## Nowotny–Juza lithium zinc phosphide
HSE06@PBE results
calculated smallest direct gap: 2.593 eV

## cubic Tl$_{2}$SiF$_{6}$ (thallium(I) hexafluorosilicate) (space group Fm$\bar{3}$m), in the K$_{2}$SiF$_{6}$ lattice
HSE06@PBE results
calculated smallest direct gap: 5.726 eV

## cubic aluminum antimonide, under an applied pressure of 1 GPa
PBE0 results
calculated smallest direct gap: 3.244 eV
expt.: AlSb (zincblende, F-43m) at ambient pressure: smallest direct gap 2.22 eV (298 K, electroreflectance)

## rock-salt lead(II) selenide
GW (G0W0 from LDA) results
calculated smallest direct gap: 0.311 eV
expt.: smallest direct gap 0.29 eV (rocksalt, 300 K)

## rhombohedral SrB$_{2}$SnO$_{6}$ (space group R$\bar{3}$), in the CaB$_{2}$SnO$_{6}$ lattice
LDA results
calculated smallest direct gap: 4.717 eV

## antifluorite lithium selenide, (001)-plane biaxial strain: +1.5%, cell clamped out of plane
LDA+SOC results
calculated smallest direct gap: 3.040 eV

## zinc-blende CdSe (space group F-43m)
HSEsol results
calculated smallest direct gap: 1.355 eV
expt.: band gap 1.67 eV (zincblende)

## dolomite (CaMgC$_{2}$O$_{6}$)
HSE06@PBE results
calculated smallest direct gap: 7.748 eV

## GaAl2P2As (space group I-4m2)
GW (G0W0 from PBE) results
calculated smallest direct gap: 2.482 eV

## 3C-silicon carbide, under an applied pressure of 15 GPa
PBE0@PBE results
calculated smallest direct gap: 6.503 eV
expt.: SiC (cubic, F-43m) at ambient pressure: smallest direct gap 6.0 eV (300 K)

## calcite-type scandium borate
GW (G0W0 from PBEsol) results
calculated smallest direct gap: 7.066 eV

## InAl2PAs2 (space group P3m1)
GLLB-SC results
calculated smallest direct gap: 2.001 eV